Relaxed structures from a DFT study of Si on C's site near the interface of SiO2 on 4H-SiC(1-100)

They can include metastable forms and reference structures, such as a clean host or a free molecule. Learned potentials proposed many of the starting structures, and made any amorphous part.

A periodic cell (C79H4O69Si113, charge +3, net moment 1 μB), relaxed in r2SCAN:
265
Lattice="12.3112 0 0 0 10.0772 0 -0.1149 0.7693 25.09" pbc="T T T"
Si 7.604 5.093 0.115
Si 4.528 5.288 0.142
C 7.726 6.97 0.125
C 4.618 7.208 0.133
H 3.051 10.038 0.134
C 1.502 7.202 0.218
Si 10.779 5.055 0.277
Si 1.498 5.308 0.29
C 10.792 6.932 0.289
Si 9.196 9.57 0.842
C 6.073 4.584 1.041
Si 6.183 7.75 1.031
C 6.278 9.659 1.048
Si 0.028 2.686 1.146
Si 6.075 2.723 1.116
Si 3.037 2.801 1.097
C 9.163 4.554 1.123
Si 3.067 7.765 1.11
C 12.176 9.646 1.101
Si 9.196 2.722 1.178
C 0.014 4.549 1.166
C 3.047 4.691 1.174
Si 9.216 7.425 1.2
Si 12.279 7.749 1.15
C 3.061 9.639 1.157
Si 1.516 0.217 2.026
Si 4.594 0.229 2.005
C 1.546 2.095 2.027
C 4.56 2.108 1.997
C 7.631 2.139 2.06
C 10.768 2.136 2.065
Si 7.539 0.312 2.214
Si 10.855 0.301 2.213
C 6.159 7.133 2.838
Si 6.117 5.228 2.865
Si 9.192 5.18 2.941
Si 12.293 5.215 2.939
Si 3.055 5.264 2.937
C 12.289 7.12 2.919
C 3.063 7.154 2.902
C 9.216 7.063 2.988
Si 1.526 2.725 3.817
Si 4.579 2.728 3.799
Si 7.66 2.741 3.848
C 1.519 4.612 3.832
C 4.596 4.615 3.796
C 7.644 4.607 3.807
C 10.746 4.604 3.824
Si 7.664 7.731 3.813
Si 10.764 7.731 3.838
Si 1.522 7.753 3.812
Si 4.609 7.757 3.774
C 1.501 9.646 3.795
C 4.618 9.652 3.775
Si 10.755 2.738 3.851
C 7.674 9.632 3.87
C 10.752 9.631 3.88
Si 3.057 0.201 4.689
Si 6.112 0.205 4.739
C -0.018 2.092 4.708
C 3.055 2.093 4.695
C 6.121 2.092 4.69
C 9.21 2.1 4.715
Si -0.002 0.201 4.752
Si 9.214 0.209 4.762
Si 1.512 5.24 5.615
Si 4.594 5.241 5.582
Si 7.663 5.244 5.598
Si 10.746 5.242 5.609
C 1.516 7.135 5.595
C 4.605 7.139 5.561
C 7.671 7.135 5.588
C 10.755 7.132 5.608
Si -0.026 2.722 6.493
Si 3.049 2.721 6.476
Si 6.129 2.722 6.471
Si 9.215 2.724 6.504
C 3.058 4.61 6.49
C 6.124 4.607 6.467
C 9.209 4.611 6.486
C 12.275 4.609 6.5
Si -0.021 7.751 6.508
Si 3.063 7.753 6.479
Si 6.134 7.756 6.477
Si 9.213 7.756 6.493
C -0.018 9.64 6.508
C 3.055 9.643 6.466
C 6.134 9.644 6.49
C 9.219 9.646 6.511
C 4.593 2.092 7.331
C 1.505 2.092 7.36
C 7.67 2.095 7.358
C 10.757 2.098 7.397
Si 1.52 10.276 7.386
Si 4.589 10.276 7.365
Si 7.676 10.279 7.384
Si 10.76 10.276 7.408
Si 6.12 5.241 8.241
C 6.146 7.132 8.244
Si 3.056 5.238 8.285
Si 9.21 5.244 8.271
Si 12.27 5.238 8.289
C -0.033 7.129 8.289
C 3.065 7.132 8.265
C 9.213 7.134 8.266
Si 1.495 2.71 9.137
Si 4.591 2.722 9.089
Si 7.664 2.724 9.13
C 7.657 4.608 9.106
Si 4.623 7.747 9.147
C 4.601 9.631 9.128
Si 10.768 2.721 9.188
C 1.493 4.598 9.155
C 4.609 4.61 9.174
C 10.726 4.611 9.219
Si 1.519 7.754 9.161
Si 7.677 7.762 9.152
Si 10.735 7.753 9.187
C 1.512 9.64 9.16
C 10.764 9.644 9.182
C 7.685 9.65 9.151
C 3.057 2.06 9.926
C 6.113 2.088 9.966
C 9.202 2.092 10.027
Si 3.066 10.241 10.025
Si 6.133 10.281 10.005
C -0.01 2.104 10.115
Si -0.013 10.276 10.095
Si 9.228 10.275 10.054
Si 7.626 5.256 10.846
Si 1.487 5.246 10.927
C 1.521 7.135 10.937
C 4.666 7.134 10.932
C 7.68 7.148 10.935
Si 4.629 5.243 10.99
Si 10.742 5.254 11.023
C 10.709 7.146 10.997
Si 3.035 2.714 11.629
Si 6.042 2.7 11.711
Si 9.254 2.668 11.782
C 3.031 4.601 11.758
C 9.08 4.573 11.825
Si 3.111 7.712 11.79
Si -0.025 7.765 11.823
Si 6.175 7.815 11.84
C 3.082 9.582 11.804
C 6.148 9.703 11.777
C 9.234 9.698 11.843
Si -0.003 2.758 11.934
C -0.045 4.65 11.938
C 6.195 4.571 11.873
Si 9.179 7.818 11.881
C -0.013 9.629 11.886
C 4.515 2.106 12.61
C 1.613 2.052 12.666
C 7.582 2.14 12.658
C 10.734 2.085 12.729
Si 1.573 10.221 12.71
Si 4.593 10.291 12.677
Si 7.678 10.312 12.693
Si 10.78 10.281 12.812
O 8.704 4.915 13.166
O 3.288 6.938 13.237
O 12.231 7.107 13.319
Si 7.108 4.499 13.536
Si 2.987 5.351 13.474
O 6.386 7.482 13.459
O 8.968 7.532 13.502
Si 0.075 5.511 13.636
H 10.663 2.483 13.752
O 7.416 2.862 13.856
O 2.114 2.531 13.959
H 4.638 9.828 14.078
Si 3.754 2.785 14.156
O 1.558 5.256 14.205
O 1.724 9.707 14.229
O 7.629 9.703 14.198
O 4.005 4.412 14.334
Si 7.657 8.068 14.352
O 10.82 9.822 14.372
O 11.356 5.07 14.786
O 6.631 5.1 14.902
O 4.204 2.075 15.504
O 2.784 7.728 15.744
Si 1.751 8.985 15.68
O 7.637 7.769 15.931
Si 11.177 9.389 15.909
O 0.225 8.502 15.957
O 10.999 3.072 16.429
Si 11.311 4.661 16.358
Si 6.082 5.152 16.436
O 5.056 6.401 16.474
O 9.936 8.637 16.581
O 11.484 0.59 16.826
O 2.262 10.089 16.76
Si 4.176 2.822 16.95
Si 3.963 7.515 16.852
O 5.467 3.768 16.991
O 2.931 3.844 17.091
O 0.427 4.916 17.114
O 10.095 5.437 17.063
O 4.601 9.011 17.125
Si 8.496 8.319 17.24
O 7.4 5.256 17.308
Si 11.67 2.023 17.466
O 0.908 2.409 17.713
Si 3.559 10.134 17.747
Si 1.503 3.914 17.827
O 7.749 9.612 17.928
O 4.147 1.556 17.959
Si 8.796 5.516 18.022
O 3.213 7.082 18.228
O 8.676 7.126 18.357
O 10.993 2.165 18.924
O 8.918 4.342 19.155
O 3.143 9.574 19.213
O 1.758 4.331 19.367
Si 7.99 10.184 19.456
Si 3.29 7.993 19.566
O 9.563 9.765 19.588
O 7.867 1.763 19.74
O 4.77 7.75 20.168
Si 8.55 3.207 20.282
O 11.639 8.103 20.355
O 6.993 9.293 20.439
Si 11.261 2.134 20.519
O 2.048 7.579 20.492
Si 10.65 9.354 20.7
Si 1.169 4.317 20.865
O 0.165 3.059 21.036
Si 6.09 8.052 21.032
O 11.544 10.679 20.984
O 9.863 2.712 21.119
O 0.353 5.709 21.103
Si 0.572 7.314 21.074
O 6.918 6.657 21.216
O 7.774 4.142 21.408
O 2.418 4.124 21.927
O 9.646 9.011 21.938
Si 7.773 5.609 22.112
O 9.201 6.418 22.371
O 5.523 8.347 22.524
O 0.579 7.906 22.581
Si 9.331 7.901 23.022
O 2.942 8.967 23.093
O 7.595 1.182 23.494
Si 2.741 4.508 23.454
O 10.573 1.151 23.586
Si 1.409 8.804 23.605
Si 4.484 8.939 23.573
O 4.092 5.423 23.733
O 7.279 5.382 23.664
O 0.788 10.331 23.661
O 4.962 10.516 23.712
O 1.464 5.429 23.892
O 7.97 8.273 23.91
H 10.707 5.352 23.975
O 10.592 8.159 24.039
Si 9.075 1.531 24.103
Si 11.99 1.123 24.447
Si 6.199 1.196 24.407
O 2.866 3.269 24.553
O 5.948 2.773 24.729
O 9.081 3.053 24.68
O -0.051 2.713 24.757

A periodic cell (C79H4O69Si113, charge +4), relaxed in r2SCAN:
265
Lattice="12.3112 0 0 0 10.0772 0 -0.1149 0.7693 25.09" pbc="T T T"
Si 7.602 5.094 0.115
Si 4.527 5.291 0.141
C 7.726 6.972 0.124
C 4.617 7.211 0.134
H 3.051 10.041 0.135
C 1.502 7.205 0.219
Si 10.777 5.056 0.275
Si 1.498 5.31 0.288
C 10.792 6.935 0.287
Si 9.195 9.572 0.835
C 6.071 4.588 1.045
Si 6.181 7.754 1.03
C 6.277 9.661 1.048
Si 0.027 2.688 1.145
Si 6.074 2.726 1.116
Si 3.037 2.804 1.097
C 9.162 4.557 1.125
Si 3.066 7.768 1.109
Si 12.28 7.753 1.148
C 12.176 9.649 1.102
Si 9.194 2.725 1.177
C 0.013 4.552 1.167
C 3.046 4.694 1.177
Si 9.214 7.428 1.202
C 3.061 9.642 1.159
Si 1.515 0.221 2.024
Si 4.595 0.233 2.003
C 1.545 2.098 2.03
C 4.56 2.111 2.001
C 7.63 2.142 2.062
C 10.767 2.138 2.066
Si 7.539 0.314 2.212
Si 10.854 0.303 2.211
C 6.158 7.137 2.84
Si 6.115 5.232 2.863
Si 9.191 5.183 2.94
Si 12.292 5.219 2.936
Si 3.054 5.268 2.936
C 12.288 7.123 2.921
C 3.062 7.157 2.905
C 9.215 7.067 2.991
Si 1.525 2.728 3.816
Si 4.578 2.731 3.798
Si 7.658 2.745 3.846
Si 10.754 2.74 3.848
C 1.518 4.615 3.835
C 4.595 4.619 3.801
C 7.643 4.611 3.81
C 10.745 4.607 3.826
Si 7.662 7.736 3.811
Si 10.763 7.735 3.836
Si 1.521 7.757 3.81
Si 4.609 7.762 3.773
C 1.5 9.65 3.798
C 4.617 9.656 3.779
C 7.672 9.636 3.873
C 10.751 9.634 3.882
Si 3.057 0.205 4.687
Si 6.112 0.209 4.738
C -0.019 2.095 4.711
C 3.054 2.097 4.698
C 6.12 2.096 4.694
C 9.209 2.103 4.717
Si -0.003 0.204 4.75
Si 9.213 0.212 4.759
Si 1.512 5.245 5.612
Si 4.593 5.247 5.581
Si 7.661 5.248 5.594
Si 10.744 5.246 5.604
C 1.516 7.139 5.599
C 4.604 7.143 5.565
C 7.67 7.139 5.591
C 10.754 7.136 5.61
Si -0.026 2.725 6.489
Si 3.048 2.725 6.473
Si 6.128 2.727 6.469
Si 9.214 2.728 6.499
C 3.056 4.614 6.495
C 6.124 4.612 6.473
C 9.208 4.614 6.488
C 12.273 4.612 6.502
Si -0.022 7.756 6.505
Si 3.063 7.758 6.479
Si 6.133 7.762 6.477
Si 9.211 7.761 6.491
C -0.018 9.644 6.511
C 3.055 9.648 6.471
C 6.133 9.65 6.495
C 9.218 9.65 6.514
C 4.592 2.098 7.337
C 1.504 2.094 7.364
C 7.67 2.1 7.362
C 10.756 2.101 7.4
Si 1.519 10.278 7.386
Si 4.588 10.281 7.367
Si 7.675 10.285 7.384
Si 10.759 10.278 7.407
Si 6.12 5.249 8.241
C 6.147 7.138 8.249
Si -0.039 5.245 8.282
Si 3.055 5.244 8.282
Si 9.207 5.251 8.265
C -0.033 7.131 8.292
C 3.065 7.136 8.27
C 9.212 7.139 8.268
Si 1.495 2.714 9.132
Si 4.588 2.729 9.088
Si 7.664 2.731 9.126
C 7.659 4.614 9.116
C 4.602 9.638 9.136
Si 10.772 2.724 9.179
C 1.49 4.6 9.16
C 4.609 4.615 9.18
C 10.723 4.61 9.223
Si 1.518 7.757 9.164
Si 4.622 7.754 9.151
Si 7.677 7.769 9.154
Si 10.733 7.756 9.186
C 1.512 9.644 9.165
C 10.764 9.646 9.186
C 7.685 9.657 9.157
C 3.054 2.064 9.935
C 6.114 2.094 9.971
C 9.202 2.092 10.033
Si 3.064 10.245 10.032
Si 6.135 10.287 10.013
C -0.011 2.103 10.121
Si -0.013 10.273 10.102
Si 9.231 10.275 10.061
Si 7.628 5.27 10.85
Si 1.486 5.252 10.927
C 1.519 7.137 10.941
C 4.666 7.143 10.94
C 7.68 7.155 10.939
Si 4.627 5.253 10.992
Si 10.748 5.259 11.012
C 10.706 7.143 10.996
Si 3.034 2.729 11.63
Si 6.036 2.715 11.704
Si 9.277 2.678 11.771
C 3.029 4.608 11.765
C 9.067 4.561 11.844
Si 3.106 7.716 11.798
Si -0.027 7.76 11.832
C 3.082 9.59 11.811
C 6.148 9.713 11.789
Si -0.004 2.761 11.926
C -0.052 4.644 11.945
C 6.199 4.577 11.883
Si 6.177 7.819 11.852
Si 9.178 7.816 11.89
C -0.015 9.624 11.893
C 9.235 9.697 11.851
C 4.514 2.113 12.617
C 1.622 2.045 12.69
C 7.567 2.134 12.694
C 10.732 2.071 12.747
Si 1.566 10.209 12.732
Si 4.592 10.297 12.691
Si 7.687 10.306 12.719
Si 10.783 10.268 12.834
O 8.711 4.899 13.183
O 3.284 6.945 13.244
O 12.224 7.1 13.324
Si 7.107 4.514 13.55
Si 2.983 5.361 13.486
O 6.391 7.476 13.465
O 8.969 7.523 13.507
Si 0.065 5.507 13.652
H 10.666 2.481 13.766
O 7.42 2.861 13.856
O 2.111 2.52 13.968
H 4.636 9.84 14.094
Si 3.755 2.795 14.173
O 1.552 5.248 14.207
O 1.724 9.688 14.241
O 7.634 9.689 14.216
O 4.001 4.419 14.338
Si 7.661 8.053 14.37
O 10.822 9.809 14.386
O 11.347 5.058 14.793
O 6.62 5.09 14.916
O 4.214 2.078 15.508
Si 1.751 8.969 15.7
O 2.785 7.713 15.754
O 7.638 7.75 15.943
Si 11.176 9.376 15.931
O 0.224 8.488 15.966
O 10.998 3.06 16.432
Si 11.309 4.649 16.371
Si 6.083 5.145 16.461
O 5.058 6.393 16.488
O 9.931 8.622 16.586
O 11.483 0.58 16.837
O 2.264 10.08 16.768
Si 3.963 7.505 16.869
Si 4.178 2.815 16.967
O 5.469 3.76 17.006
O 2.929 3.833 17.092
O 0.431 4.906 17.11
O 10.099 5.43 17.075
O 4.599 9.002 17.133
O 7.411 5.244 17.312
Si 8.495 8.308 17.258
Si 11.668 2.015 17.478
O 0.908 2.4 17.714
Si 1.502 3.905 17.834
Si 3.559 10.123 17.761
O 7.745 9.602 17.932
O 4.147 1.545 17.965
Si 8.802 5.506 18.039
O 3.21 7.072 18.24
O 8.676 7.115 18.372
O 10.992 2.164 18.932
O 8.921 4.332 19.167
O 3.139 9.564 19.223
O 1.754 4.323 19.371
Si 7.989 10.177 19.463
Si 3.286 7.983 19.581
O 9.563 9.756 19.586
O 7.866 1.755 19.746
O 4.767 7.741 20.179
Si 8.549 3.196 20.294
O 11.634 8.093 20.358
O 6.992 9.285 20.443
Si 11.261 2.126 20.529
O 2.044 7.569 20.503
Si 10.649 9.347 20.7
Si 1.166 4.31 20.871
O 0.165 3.051 21.045
Si 6.091 8.045 21.037
O 11.545 10.669 20.986
O 9.86 2.698 21.131
O 0.348 5.7 21.11
Si 0.566 7.305 21.081
O 6.918 6.651 21.22
O 7.772 4.133 21.417
O 2.419 4.12 21.93
O 9.642 9.009 21.938
Si 7.771 5.601 22.115
O 9.198 6.412 22.379
O 5.529 8.344 22.532
O 0.572 7.903 22.587
Si 9.328 7.898 23.019
O 2.942 8.964 23.091
O 7.593 1.186 23.492
Si 2.742 4.506 23.454
O 10.574 1.152 23.586
Si 1.408 8.805 23.602
Si 4.483 8.941 23.571
O 4.092 5.423 23.737
O 7.274 5.38 23.668
O 0.79 10.332 23.663
O 4.958 10.517 23.713
O 1.465 5.427 23.895
O 7.972 8.277 23.914
H 10.705 5.35 23.975
O 10.589 8.159 24.04
Si 9.074 1.537 24.096
Si 11.992 1.127 24.443
Si 6.196 1.2 24.403
O 2.867 3.269 24.557
O 5.946 2.775 24.731
O 9.081 3.056 24.68
O -0.051 2.716 24.758

A periodic cell (C79H4O69Si113, charge +4), relaxed in r2SCAN:
265
Lattice="12.3112 0 0 0 10.0772 0 -0.1149 0.7693 25.09" pbc="T T T"
Si 7.627 5.039 0.094
Si 4.547 5.296 0.141
C 7.772 6.879 0.112
C 4.661 7.231 0.144
C 1.527 7.207 0.221
H 3.059 10.079 0.154
Si 10.797 5.05 0.274
Si 1.504 5.312 0.289
C 10.816 6.924 0.29
Si 8.918 9.51 0.693
C 6.799 9.553 0.854
C 6.079 4.57 1.038
Si 6.284 7.703 0.993
Si 6.086 2.712 1.122
Si 3.018 2.819 1.09
C 9.179 4.537 1.123
Si 12.289 7.745 1.135
Si 3.092 7.765 1.106
C 12.151 9.643 1.108
Si 0.017 2.672 1.15
Si 9.211 2.713 1.178
C 0.023 4.538 1.17
C 3.056 4.702 1.176
Si 9.245 7.384 1.168
C 3.05 9.646 1.164
Si 1.455 0.211 2.017
C 1.542 2.093 2.03
C 4.55 2.127 2.012
Si 10.726 0.246 2.132
Si 4.404 0.316 2.134
C 10.751 2.103 2.053
C 7.632 2.168 2.076
Si 7.542 0.369 2.269
C 6.171 7.146 2.826
Si 6.125 5.233 2.854
Si 9.197 5.177 2.929
Si 12.294 5.213 2.931
Si 3.055 5.271 2.935
C 12.292 7.119 2.915
C 3.069 7.162 2.903
C 9.22 7.065 2.973
Si 1.519 2.727 3.813
Si 10.751 2.722 3.832
Si 4.58 2.751 3.824
C 1.522 4.614 3.833
C 4.6 4.63 3.8
C 7.647 4.621 3.811
C 10.748 4.595 3.817
Si 7.673 7.733 3.803
Si 10.761 7.732 3.824
Si 1.518 7.755 3.806
Si 4.616 7.752 3.764
C 1.491 9.648 3.797
C 4.611 9.656 3.801
Si 7.661 2.761 3.858
C 7.656 9.636 3.888
C 10.722 9.629 3.851
Si 3.023 0.211 4.708
Si 12.28 0.198 4.724
C 3.05 2.102 4.702
C 6.12 2.105 4.7
C 9.206 2.101 4.717
C 12.287 2.091 4.703
Si 6.114 0.219 4.756
Si 9.211 0.208 4.758
Si 1.512 5.245 5.609
Si 10.745 5.242 5.595
Si 4.597 5.252 5.583
Si 7.664 5.254 5.594
C 1.518 7.139 5.595
C 4.609 7.149 5.56
C 7.673 7.144 5.586
C 10.754 7.132 5.601
Si -0.029 2.723 6.482
Si 3.045 2.729 6.479
Si 6.128 2.732 6.477
Si 9.215 2.728 6.498
C 3.059 4.617 6.493
C 6.126 4.617 6.473
C 9.21 4.614 6.485
C 12.274 4.61 6.497
Si -0.025 7.756 6.498
Si 3.063 7.756 6.476
Si 6.137 7.765 6.476
Si 9.215 7.761 6.488
C -0.027 9.644 6.496
C 3.051 9.648 6.476
C 9.215 9.65 6.513
C 6.128 9.653 6.501
C 4.59 2.1 7.339
C 1.5 2.095 7.361
C 7.67 2.102 7.362
C 10.756 2.1 7.398
Si 1.507 10.279 7.381
Si 4.586 10.284 7.373
Si 7.676 10.286 7.387
Si 10.757 10.278 7.404
Si 6.122 5.251 8.242
C 6.149 7.14 8.246
Si -0.039 5.244 8.278
Si 3.057 5.245 8.282
Si 9.21 5.251 8.262
C -0.033 7.131 8.285
C 3.067 7.138 8.267
C 9.214 7.139 8.265
Si 1.493 2.714 9.13
Si 4.588 2.731 9.091
Si 7.666 2.731 9.127
C 7.661 4.615 9.114
C 4.601 9.639 9.137
Si 10.772 2.724 9.177
C 1.491 4.601 9.156
C 4.611 4.617 9.179
C 10.726 4.61 9.219
Si 1.518 7.757 9.16
Si 4.623 7.755 9.15
Si 7.679 7.77 9.154
Si 10.735 7.757 9.184
C 1.509 9.644 9.16
C 10.764 9.646 9.183
C 7.686 9.657 9.158
C 3.053 2.065 9.933
C 6.115 2.094 9.971
C 9.203 2.092 10.031
Si 3.061 10.246 10.03
Si 6.135 10.287 10.014
C -0.011 2.103 10.12
Si -0.014 10.273 10.1
Si 9.231 10.275 10.061
Si 7.633 5.27 10.849
Si 1.488 5.252 10.924
C 1.52 7.138 10.937
C 4.668 7.143 10.938
C 7.682 7.155 10.937
Si 4.63 5.253 10.992
Si 10.748 5.26 11.01
C 10.709 7.144 10.993
Si 3.035 2.729 11.629
Si 6.04 2.715 11.705
Si 9.275 2.679 11.772
C 3.031 4.609 11.763
C 9.074 4.561 11.838
Si 3.107 7.717 11.795
Si -0.026 7.76 11.83
C 3.082 9.59 11.808
C 6.149 9.711 11.789
Si -0.005 2.762 11.924
C -0.048 4.644 11.941
C 6.204 4.576 11.881
Si 6.179 7.819 11.851
Si 9.181 7.816 11.888
C -0.014 9.624 11.892
C 9.237 9.697 11.851
C 4.516 2.113 12.614
C 1.624 2.046 12.69
C 7.572 2.131 12.692
C 10.734 2.071 12.746
Si 1.567 10.209 12.731
Si 4.593 10.297 12.689
Si 7.687 10.305 12.72
Si 10.784 10.269 12.833
O 8.717 4.901 13.179
O 3.285 6.946 13.24
O 12.226 7.099 13.321
Si 7.116 4.511 13.549
Si 2.987 5.361 13.483
O 6.395 7.474 13.463
O 8.973 7.523 13.504
Si 0.07 5.505 13.647
H 10.668 2.482 13.765
O 7.419 2.859 13.857
O 2.114 2.521 13.966
H 4.634 9.839 14.091
Si 3.759 2.796 14.171
O 1.557 5.248 14.204
O 1.73 9.69 14.239
O 7.636 9.686 14.216
O 4.006 4.419 14.334
Si 7.666 8.05 14.369
O 10.829 9.809 14.385
O 11.354 5.047 14.786
O 6.634 5.091 14.916
O 4.216 2.077 15.505
O 2.796 7.713 15.748
Si 1.761 8.968 15.698
O 7.648 7.744 15.941
Si 11.186 9.373 15.928
O 0.234 8.485 15.962
O 11.004 3.055 16.435
Si 11.316 4.644 16.366
Si 6.094 5.144 16.459
O 5.069 6.392 16.48
O 9.944 8.612 16.58
O 11.491 0.575 16.837
O 2.272 10.077 16.768
Si 3.975 7.505 16.861
Si 4.185 2.815 16.964
O 5.476 3.758 16.999
O 2.938 3.834 17.09
O 0.437 4.902 17.106
O 10.104 5.43 17.06
O 4.611 9.003 17.124
O 7.416 5.24 17.319
Si 8.508 8.299 17.254
Si 11.678 2.01 17.478
O 0.919 2.397 17.708
Si 1.509 3.903 17.83
Si 3.571 10.121 17.758
O 7.764 9.596 17.927
O 4.156 1.544 17.961
Si 8.814 5.499 18.033
O 3.225 7.071 18.233
O 8.69 7.108 18.369
O 11.009 2.158 18.936
O 8.948 4.319 19.153
O 3.159 9.56 19.221
O 1.76 4.322 19.368
Si 8.012 10.17 19.456
Si 3.31 7.978 19.576
O 9.586 9.749 19.58
O 7.888 1.747 19.732
O 4.793 7.735 20.167
Si 8.568 3.186 20.281
O 11.662 8.092 20.36
O 7.015 9.279 20.436
Si 11.277 2.121 20.532
O 2.073 7.559 20.501
Si 10.666 9.34 20.701
Si 1.178 4.311 20.87
O 0.179 3.05 21.048
Si 6.111 8.043 21.032
O 11.559 10.665 20.991
O 9.874 2.692 21.133
O 0.366 5.703 21.115
Si 0.594 7.307 21.081
O 6.928 6.646 21.231
O 7.782 4.127 21.389
O 2.435 4.124 21.927
O 9.653 8.99 21.928
Si 7.783 5.584 22.11
O 9.208 6.393 22.387
O 5.54 8.368 22.517
O 0.618 7.911 22.584
Si 9.347 7.884 23.021
O 2.977 9.002 23.117
O 7.65 1.3 23.311
Si 2.753 4.517 23.449
O 10.604 1.149 23.581
Si 1.438 8.814 23.608
Si 4.521 8.955 23.584
O 7.281 5.312 23.653
O 4.1 5.439 23.736
O 0.817 10.337 23.677
O 5.027 10.518 23.774
O 1.473 5.429 23.895
O 7.979 8.257 23.902
Si 9.104 1.564 24.029
H 10.726 5.34 23.975
O 10.615 8.148 24.025
Si 6.333 1.201 24.323
Si 12.005 1.115 24.455
O 2.884 3.279 24.555
O 9.103 3.055 24.679
O -0.034 2.706 24.763
O 5.988 2.733 24.758
